{"formula": "hexagonal close-packed rhenium", "case": "under biaxial strain of +1.2% in the (0001) plane", "xc": "EAM (force field)", "remark": "without LO-TO splitting", "highest-frequency Γ mode without LO–TO splitting [cm⁻¹]": 249}
{"formula": "SbBN2", "sg": "#115", "xc": "PBEsol", "remark": "without LO-TO splitting", "highest-frequency Γ mode without LO–TO splitting [cm⁻¹]": 802}
{"formula": "TaTiN2", "sg": "#164", "xc": "MACE-MPA-0 (machine-learned potential)", "remark": "without LO-TO splitting", "highest-frequency Γ mode without LO–TO splitting [cm⁻¹]": 463}
{"formula": "ordered Sc0.5Al0.5N", "sg": "#115", "case": "(001) plane strained biaxially by -2.4%, remaining dimensions unchanged", "xc": "PBE", "remark": "without LO-TO splitting", "highest-frequency Γ mode without LO–TO splitting [cm⁻¹]": 686}
{"formula": "CaGaSiH", "sg": "P3m1", "xc": "PBEsol", "remark": "without LO-TO splitting", "highest-frequency Γ mode without LO–TO splitting [cm⁻¹]": 1152}
{"formula": "alpha2-trititanium aluminide", "case": "at 4.5 GPa", "xc": "PET-OMAD-S (machine-learned potential)", "remark": "without LO-TO splitting", "highest-frequency Γ mode without LO–TO splitting [cm⁻¹]": 345}
{"formula": "PdLi", "sg": "#187", "xc": "PET-OMat-S (machine-learned potential)", "remark": "without LO-TO splitting", "highest-frequency Γ mode without LO–TO splitting [cm⁻¹]": 380}
{"formula": "AlIrCuTi", "sg": "#216", "xc": "PBEsol", "remark": "without LO-TO splitting", "highest-frequency Γ mode without LO–TO splitting [cm⁻¹]": 306}